Calculated properties

Within r²SCAN+rVV10 with HSE06 band edges, a cubic TiW(110) [bcc (110)]/cubic BP(110) Schottky contact (remark: this method failed a lab check: a barrier's change between two metals on one substrate) is found to have an electron barrier of 0.96 eV and a hole barrier of 0.99 eV.
P4/nmm ZrSiS(001) on P-1 In4Sn3O12(001) was studied in r²SCAN+rVV10 with HSE06 band edges (remark: this method failed a lab check: a barrier's change between two metals on one substrate), where its electron barrier equals -0.37 eV and its hole barrier equals 3.15 eV.
Within r²SCAN+rVV10 with HSE06 band edges, a cubic YPd₃(100)/monoclinic HfSe₃(001) Schottky contact (remark: this method failed a lab check: a barrier's change between two metals on one substrate) is found to have an electron barrier of 0.15 eV and a hole barrier of 0.68 eV.
the InAlP₂(001)–VNi₃ interface was studied in r²SCAN with HSE06 band edges (remark: this method failed its lab check), where its electron barrier equals 1.09 eV and its hole barrier equals 1.14 eV.